Computed values

Formula	Case	Theory	Remark	Result
CH₃CH(CH₃)CH₂C(CH₃)CH₃(a) → CH₃CH(CH₃)CHC(CH₃)CH₃(a) + H(a) on the Ru(101̄5) facet	-	rev-vdW-DF2	this method missed its lab check	Ea from the adsorbed reactant 0.09 eV
reaction Rh(acac)(CO)2* → Rh(acac)(CO)* + CO* on Rh(111) precovered with 5.7 NH per nm²	1.57 nm² cell, acac: acetylacetonate	rev-vdW-DF2	this method missed its lab check on clean surfaces' barriers	Ea from the adsorbed reactant 0.33 eV; transition-state energy referenced to the vapor-phase reactant -2.10 eV; transition-state energy relative to that on the clean surface, both referenced to the gas phase 0.94 eV
elementary step CNH₂* + * → NH₂* + C* on Mo(321)	-	rev-vdW-DF2	this method missed its lab check	Ea from the adsorbed reactant 0.86 eV
cyclo[CCCH₂CH₂CCCH₂CH]* → CCH₂CH₂CCCH₂CHC* on Ir(111)	-	r2SCAN+rVV10//rev-vdW-DF2	the same calculation in rev-vdW-DF2 missed its lab check	Ea from the adsorbed reactant 1.01 eV
splitting of chemisorbed CH₃NH₂ into adsorbed CH₃NH and a hydrogen adatom on Si-terminated NbSi₂(101̄2)	-	rev-vdW-DF2	this method missed its lab check; the surface itself rearranges	Ea from the adsorbed reactant 0.99 eV
splitting of adsorbed MoOBr₄ into adsorbed MoBr₄ and one oxygen adatom on the silicon-terminated (101̄1) plane of hexagonal MoSi₂	-	rev-vdW-DF2	this method missed its lab check; the surface itself rearranges; only an estimate, as no saddle converged; further bonds break past the saddle	Ea from the adsorbed reactant 0.40 eV
the reaction tmeda* → CH3N(CH2)CH2CH2N(CH3)CH3* + H* on Ni/Si-terminated NiSi(111)	tmeda: tetramethylethylenediamine	r2SCAN+rVV10//rev-vdW-DF2	the same calculation in rev-vdW-DF2 missed its lab check	Ea from the adsorbed reactant 1.58 eV; transition-state energy referenced to the vapor-phase reactant -0.40 eV
the reaction CH3CH2CH2* → CH3CHCH2* + H* on Al-terminated Al3Ti(110)	-	rev-vdW-DF2	this method missed its lab check	Ea from the adsorbed reactant 1.10 eV
the reaction Ti(N(CH3)2)2Cl* → Ti(N(CH3)2)Cl* + N(CH3)2* on Si-terminated C54-TiSi2(111)	-	r2SCAN+rVV10//rev-vdW-DF2	the same calculation in rev-vdW-DF2 missed its lab check	Ea from the adsorbed reactant 0.06 eV
decomposition of adsorbed Ti(NH₂)Br₂ to adsorbed TiBr₂ and adsorbed NH₂ on N/Ti-terminated TiN(100)	-	r2SCAN+rVV10//rev-vdW-DF2	the same calculation in rev-vdW-DF2 missed its lab check	Ea from the adsorbed reactant 1.25 eV
reaction Ni(tmeda)Cl* → NiCl* + tmeda* on Si-terminated NiSi2(111)	tmeda: tetramethylethylenediamine	r2SCAN+rVV10//rev-vdW-DF2	the same calculation in rev-vdW-DF2 missed its lab check; the barrier may be far too high, as the path may not begin at the reactant's lowest pose	Ea from the adsorbed reactant 0.72 eV